Calculated properties

| crystal | symmetry | case | theory | remark | result |
|---|---|---|---|---|---|
| MgScZn | P-62m | - | DFT-PBEsol | - | crystal density 3.862 g/cm^3; average nearest-neighbor distance ⟨dNN⟩ 2.770 Å; a-axis length 7.504 Å; c-axis lattice parameter 3.561 Å; average Sc-site bond length (15 nearest neighbors) 3.240 Å |
| Sn3SSe5 | R3 | - | MACE-MPA-0+D3(BJ) (machine-learned potential) | - | bulk modulus B 28 GPa |
| ScSbO4 | C2/m | - | DFT-HSE06 | - | crystal density 4.685 g/cm^3; average nearest-neighbor distance ⟨dNN⟩ 1.937 Å; a-axis length 13.02 Å; unit cell dimension b 3.911 Å; c-axis lattice parameter 6.730 Å; β (conventional cell) 107.4 deg |
| PbCl2 | P2_1/m | +1.5% equibiaxial strain in (100), other strain components zero | DFT-PBEsol | - | frequency of the lowest Γ-point optical mode (negative values denote imaginary frequencies) 38.81 1/cm |
| Ti2ZnGa | P4/mmm | - | DFT (LDA) | - | average volume per atom 14.5 Å^3/atom |
| Ga2AlAsN2 | P3m1 | - | DFT-HSE06 | - | calculated energy gap 0.00 eV |
| CdZnSnSe4 | I-4 | - | PBEsol+D3(BJ) | - | average volume per atom 25.2 Å^3/atom |
| ZnPbSn2S2Se2 | P2/m | - | LAK | doubtful: so small a gap may close between the k-points | calculated energy gap 0.06 eV |